DFT-LDA run on Ba1 In1 Sr1 [F-43m, #216], (110) face, 14.4 Å film (remark: doubtful: it includes the strain energy of another functional's geometry) finished: surface energy = 0.46 J/m²
DFT-LDA run on Al1 Ni4 [I4/m, #87], (001) face, 3.5 Å film (remark: doubtful: it includes the strain energy of another functional's geometry) finished: surface energy = 2.75 J/m²